Calculated properties

Calculations on Ti2Pt2GeSi (space group P-4m2, No. 115) (+0.75% (001) biaxial strain) with DFT (PBEsol) (remark: doubtful) yield an ε_∞ (isotropic average) of 18.67 and a directionally averaged long-wavelength refractive index of 4.320.

Calculations on InAl2As3 (space group Imm2, No. 44) with DFT (PBEsol) (remark: doubtful) yield an ε_∞ (isotropic average) of 11.02 and a directionally averaged long-wavelength refractive index of 3.320.

Calculations on CaZn2P2 (space group P-3m1, No. 164) (uniaxial [0001] strain of -3%) with DFT (PBEsol) (remark: doubtful) yield an ε_∞ (isotropic average) of 11.53 and a directionally averaged long-wavelength refractive index of 3.396.

As measured, unstrained MgO (Fm-3m) has a refractive index of 1.7366 (at 589 nm, isotropic). As measured, unstrained MgO (rocksalt, Fm-3m) has an electronic permittivity of 2.94. Calculations on magnesium monoxide (uniaxial [111] strain of +2%) with DFT-LDA yield an ε_∞ (isotropic average) of 3.231, a directionally averaged long-wavelength refractive index of 1.798 and a refractive index difference n_e − n_o of 0.011.